Computed values

Crystal  Space group  System  Functional  Remark  Result
a-InGaZnO (In:Ga:Zn = 5:1:6)  -  O atom (neighbours Zn at 1.87 Å (which has 4 O), In at 2.03 Å (5 O), In at 2.14 Å (6 O); 2.9 Å from the defect) at an O vacancy (charge +2; the missing O was bonded to 2 In and 1 Ga; nearest metals In at 2.2 Å, Ga at 2.5 Å, Zn at 3.2 Å, Zn at 3.3 Å and In at 3.3 Å), spectrum broadened by 1 eV, photon energies calibrated using the experimental ZnO peak  r²SCAN with half a core hole  not checked against measurements; a learned potential made the glass; includes a lasting rearrangement of the glass  X-ray absorption cross-section σ at O K-edge peak 1 of 3 0.98 Mb; cross section at the 2nd of 3 maxima in the O K-edge NEXAFS 0.83 Mb; O K-edge XANES peak cross-section (peak 3 of 3) 0.57 Mb
clean (001) surface of C54-TiSi₂  -  reaction MoF6 → MoF5* + F* (with further changes of bonds), A = 1.57 nm², P = 10 Pa  transition-state theory on r²SCAN+rVV10  this method missed its lab check on sticking probabilities; a lower, reacted state exists; an upper limit; includes a rearrangement of the surface; no saddle was found; other bonds change too; the adsorbed molecule has a nearly broken bond; the slab has a lower form  log10 of the site-normalized net reaction rate in s⁻¹ at 150 °C, with competing channels neglected 4.2; log10 of the site-normalized net reaction rate in s⁻¹ at 250 °C, with competing channels neglected 4.2; log10 of the site-normalized net reaction rate in s⁻¹ at 350 °C, with competing channels neglected 4.2; log10 of the site-normalized net reaction rate in s⁻¹ at 450 °C, with competing channels neglected 4.1
amorphous In-Ga-Zn oxide (In:Ga:Zn = 1:3:2)  -  Zn atom (bonded to 4 O; 3.64 Å from the defect) at interstitial H (charge -1; as H on metal; nearest metals Ga at 1.5 Å, Zn at 2.5 Å, In at 2.5 Å, Ga at 3.0 Å and Zn at 3.4 Å)  r2SCAN  not checked against measurements; a learned potential made the glass; usually not the lowest form at this charge; without the cell's charged background, about 0.2 eV higher per unit of positive charge; with the core hole its sign may differ  Zn 1s binding energy shift in the initial-state approximation, relative to the Zn mean in the pristine film -0.41 eV; initial-state Zn 1s core-level binding energy shift relative to the same atom in the defect-free structure -0.60 eV
Ni₂Al₃  P-3m1  aluminum vacancy defect  PBEsol  the same calculation in r2SCAN missed its lab check on diffusion in compounds  migration barrier in the basal plane 0.65 eV; activation enthalpy of diffusion perpendicular to c, ΔHf + ΔHm, at stoichiometry and 300 °C 3.53 eV; migration energy in the basal plane, referenced to the lowest-energy metastable state on the migration path 0.54 eV; Em along c 1.00 eV; activation energy for diffusion along c (formation + migration), stoichiometric crystal at 300 °C 3.89 eV
NBN adsorbed on the Mo (110) facet  -  -  rev-vdW-DF2  this method missed its lab check  ΔE_form with NH₃, BH₃ and H₂ gases as the energy reference -3.15 eV
gas-phase reaction RuCp2 + H2O → RuCp(OH) + CpH  -  -  transition-state theory on ωB97M-V//PBE0-D3(BJ)  not checked against measurements; the saddle lies below the separated products; the barrier from the reactants' complex may be much higher  log10 of the effective first-order rate constant in s⁻¹ for 100 Pa of coreactant at 200 °C -21.1; log10 of the effective first-order rate constant in s⁻¹ for 100 Pa of coreactant at 300 °C -16.8; log10 of the effective first-order rate constant in s⁻¹ for 100 Pa of coreactant at 400 °C -13.7
amorphous In-Ga-Zn oxide (In:Ga:Zn = 4:1:1)  -  In atom (with a share of the trapped electrons; neighbours O at 2.13, 2.18, 2.25 and 2.30 Å; nearest metal In at 2.84 Å; 4.41 Å from the defect) at interstitial H (charge -1; as a hydroxyl; nearest metals In at 2.4 Å, In at 2.5 Å, In at 2.8 Å, In at 2.9 Å and In at 2.9 Å)  HSE06 on r²SCAN geometries  such values missed their lab check, which had only other elements; a learned potential made the glass; it may ionize in a larger cell; metals trap two of the electrons, and in HSE06 such forms are almost never as stable as charge +1; includes a lasting rearrangement of the glass  quadrupole coupling constant C_Q of ¹¹⁵In 291 MHz; EFG asymmetry parameter η 0.60
gas-phase dissociative electron attachment e⁻ + Mg(vinyl)2 → Mg(vinyl)⁻ + C2H3  -  -  PBE0-D3(BJ)//ωB97X-D3(BJ)  not checked against measurements  minimum energy thermochemically required for the reaction at 0 K 1.96 eV
MoSi₂ (molybdenum disilicide)  I4/mmm  vacancy-assisted germanium migration, substitutional on the Si site, paired with a Si vacancy, chemical potentials limited by the elemental phases or spontaneous vacancy formation, competing compounds neglected  PBEsol on r²SCAN geometries  the same calculation in r2SCAN missed its lab check; may not be converged with the cell's size; diffusion in real samples may be far faster  diffusion activation energy at the equilibrium vacancy concentration under Mo-rich conditions 2.23 eV; diffusion activation energy at the equilibrium vacancy concentration under Si-rich conditions 3.13 eV
an isolated pair of neutral Sr and Tl atoms  -  lowest electronic state found, relative to the separate atoms  scalar-relativistic LDA  not checked against measurements  interaction energy at a separation of 0.8 Å 697.1 eV; interaction energy at a separation of 0.9 Å 429.3 eV; interaction energy at a separation of 1 Å 271.0 eV
single Cu adatom at a close-packed step of Ta(110)  -  -  transition-state theory on r²SCAN+rVV10 with PBEsol's prefactor  this method missed its lab check on barriers; the program warned about an electronic state; the slab's magnetism may be an artefact; the prefactor is assumed, and may be tenfold off  per-path rate constant for interlayer exchange down the step at 25 °C 3.9e-05 s⁻¹; per-path rate constant for interlayer exchange down the step at 100 °C 0.082 s⁻¹; per-path rate constant for interlayer exchange down the step at 250 °C 500 s⁻¹; per-path rate constant for interlayer exchange down the step at 400 °C 63000 s⁻¹
bare Ru(10-10) slab  -  reaction MoO2Cl2 → MoO2Cl* + Cl*, A = 0.92 nm², P = 10 Pa  transition-state theory on r²SCAN+rVV10  this method missed its lab check on sticking probabilities; no saddle was found; r2SCAN+rVV10's magnetism here may be an artefact; the path is probably at a poor site  log10 of the site-normalized forward reaction rate in s⁻¹ at 250 °C, treating the reaction as irreversible 4.2